DFT results

O8 Si3 Sn1 (P3) by r²SCAN (remark: doubtful: the cell and its end members may not have kept one structure) -> energy of mixing ΔE_mix (reference states: SiO₂ and SnO₂, both in space group P6322) 9.296 meV/atom
O4 Si1 Sn1 (P6₃) by PBEsol+D3(BJ) (remark: doubtful: it includes the strain energy of another functional's geometry) -> energy of mixing ΔE_mix (reference states: SiO₂ and SnO₂, both in space group P6322) 3.274 meV/atom